Simulation summary

r²SCAN predicts that Cu substituting for Al at the coincidence interface of NiAl(110) with Ta-terminated WC-type TaN(0001) (one solute atom per 1.51 nm², matched at 13:20 surface cells, rotated by 16.1°, TaN strained by 1.5% and -0.6%) (remark: not checked against measurements; an idealized interface, with no sites tried inside the TaN; the host has moments that may be an artifact; the conductor would break within itself first) has a bulk-to-free-surface segregation energy of a substitutional solute, bulk NiAl to NiAl fracture surface (negative ⇒ segregation favoured) of 0.13 eV.